DFT results

formula	system	functional	remark	reactive adsorption energy E_ads vs. gas-phase adsorbate (more negative = stronger binding) [eV]
HCHO adsorbed on amorphous SiO2 with 4.1 OH per nm²	coverage 0.69 per nm², reacted: its O on 1 Si, its C on 1 O, inserted into a surface bond, and in the surface 1 Si-O bond opened	ωB97M-V//r2SCAN+rVV10	the same calculation in r2SCAN+rVV10 missed its lab check; one small patch, and a learned potential made the glass; the surface is metastable, as it has a lower form; other products may be lower	-1.57
NF3/Si(100)-(2×1)-Cl (one Cl bonded to each dimer atom)	coverage 0.85 per nm², reacted: split into N (on Si) and 3 × F (on Si), 3 F-N bonds opened	RPBE-D3//r2SCAN+rVV10	not checked against measurements; other products may be lower	-8.36